r2SCAN meta-GGA gives an Si vacancy containing added H near the interface of Si3N4 with the (001) face of Si (depth in Si = 3.8 Å, relative to interface 1) (remark: one site in one model; the defect moves or rebonds away from this site; includes a wider rearrangement of the stack; not checked against measurements) a binding energy of H relative to a free H atom (positive if bound), charge state -2 before and after binding of 2.25 eV. r2SCAN meta-GGA gives an N dangling bond (backed by two Si) with added H near the interface of Si3N4 on the polar faces of GaN (amorphous Si3N4 on GaN(000-1) (N face), interface no. 2, 4.6 Å from the interface into the Si3N4) (remark: one site in one model; a lower structure may be missing; not checked against measurements) a binding energy relative to an isolated H atom with the Fermi level at midgap of GaN (positive = bound) of 4.28 eV and a H binding energy Eb (free-atom reference, positive if bound, EF at the GaN CBM) of 3.10 eV. HISS gives carbon on the oxygen site with added hydrogen near the interface of a-Al2O3 on a-InGaZnO4 (distance from interface 1 into the amorphous InGaZnO4: 6.9 Å) (remark: one site in one model; includes a wider rearrangement of the stack; an unsure charge correction; the passivant doesn't stay bonded at the defect; its depth differs with its charge; not checked against measurements) a binding energy Eb referenced to an isolated H atom, positive for a bound state, for the Fermi level at the valence band maximum of amorphous InGaZnO4 of 6.04 eV, an Eb(H) at EF = midgap of a-InGaZnO4 (vs. free H atom, Eb > 0 means bound) of 4.27 eV and a binding energy of H relative to a free H atom (positive if bound), Fermi level at the CBM of amorphous InGaZnO4 of 2.49 eV.